Calculated properties

compound  space group  method  remark  result
CrMoPt6  P-6m2  r2SCAN  -  Debye temperature from elastic wave velocities 294.7 K
Na2Ta2SeS3  P3m1, trigonal  HSE06  doubtful: it includes the strain energy of another functional's geometry  enthalpy of formation -1.27 eV per atom